Si₆Sn₅Ge (Cm) was studied in GFN1-xTB (tight binding), where its bulk modulus B0 equals 71 GPa.